Simulation summary

AlTi3C2 MAX phase, temperature: 300; scattering in proportion to the density of states in r2SCAN; Seebeck coefficient without doping at 300 K, with scattering in proportion to the density of states: 8 μV/K